Computed values

near-interfacial H_i defect in the a-SiO2/single-layer MoS2 heterostructure, monolayer MoS2, 0.4 Å from interface 2, O CN = 1 at q = +1, S CN = 1 at q = -1
functional: TASK
remark: one site in one model; shallow levels aren't counted; includes a wider rearrangement of the stack
stable charge state with the Fermi level at the VBM of monolayer MoS2: 1 e
thermodynamically stable charge state q at E_F = E_c of monolayer MoS2: 0.00 e

S on O's site near the interface of amorphous HfO2 on monolayer MoS2, 0.9 Å into the amorphous HfO2 from interface 2, at a site bonded to 3 Hf
functional: HISS
remark: one site in one model; shallow levels aren't counted; a nearby site is lower; a lower state of another sort isn't counted; includes a wider rearrangement of the stack; a more oxidized form may be more stable
stable charge state with the Fermi level at the VBM of monolayer MoS2: 6 e
thermodynamically stable charge state q at E_F = E_c of monolayer MoS2: 0.00 e

an S vacancy with added H near the interface of h-BN on monolayer MoS2, 1.5 Å into the monolayer MoS2 from interface 1
functional: r2SCAN+rVV10
remark: one site in one model; shallow levels aren't counted; includes a wider rearrangement of the stack
stable charge state with the Fermi level at the VBM of monolayer MoS2: 1 e
thermodynamically stable charge state q at E_F = E_c of monolayer MoS2: -1 e